First-principles data

Crystal & Symmetry & Method & E$_{form}$ [eV per atom] \\
\hline
Li$_9$Pd$_2$ intermetallic & C2/m & r2SCAN meta-GGA & -0.19 \\